Task: estimate the r²SCAN on r²SCAN+rVV10 geometries result for a surface Rh atom (bonded to 9 Rh, and to 2 C of the adsorbate; 0.1 Å below the adsorbate-free surface's top heavy atom; one of 2 alike) beside intact adsorbed benzotriazole on bare Rh(111) surface (at a coverage of 1.01/nm²).
Answer: ground-state partial charge on Rh from Bader analysis 0.06 e, Bader charge of Rh with the core hole (hole charge included) -0.06 e and highest minus lowest initial-state Rh 3d5/2 core-level shift (CLS) among like atoms 0.16 eV